Calculated properties

the study of a defect (r2SCAN, against HSE06's band edges, with one trapped carrier's self-interaction removed) gives hydrogen at an interstitial site in vacancy-ordered double perovskite cesium hexaiodoplatinate a defect formation energy at mid-gap under the most favorable growth conditions of 1.35 eV. the study of a defect (r2SCAN, against HSE06's band edges) gives hydrogen at an interstitial site in Zn2As2O7 (zinc pyroarsenate) (C2/c) a defect formation energy at mid-gap under the most favorable growth conditions of 0.32 eV. the study of a defect (r2SCAN, against HSE06's band edges) predicts that chlorine at an interstitial site in β-HfB2O5 has a defect formation energy at mid-gap under the most favorable growth conditions of 7.51 eV and a formation energy of interstitial Cl at mid-gap, referenced to elemental Cl of 6.31 eV. the study of a defect (r2SCAN, against HSE06's band edges) predicts that a phosphorus substitutional on sulfur in AgHg2BS4 (Pmn21) has a defect formation energy at mid-gap under the most favorable growth conditions of 1.18 eV. the study of a defect (r2SCAN+rVV10, against HSE06's band edges) predicts that a zinc substitutional on gallium in AgGaTeSe (I212121) has a defect formation energy at mid-gap under the most favorable growth conditions of 0.59 eV. the study of a defect (r2SCAN+rVV10, against HSE06's band edges) predicts that interstitial H in Cs2O2 (Immm) has a defect formation energy at mid-gap under the most favorable growth conditions of 0.29 eV and a formation energy of interstitial H⁺ with the Fermi level at the valence band maximum of 0.39 eV. the study of a defect (r2SCAN, against HSE06's band edges) predicts that hydrogen at an interstitial site in ZnBe4Te5 (R3m) has a defect formation energy at mid-gap under the most favorable growth conditions of 1.53 eV. the study of a defect (r2SCAN, against HSE06's band edges, with one trapped carrier's self-interaction removed) predicts that Li on Mg's site in KMgP (P4/nmm) has a defect formation energy at mid-gap under the most favorable growth conditions of -0.01 eV.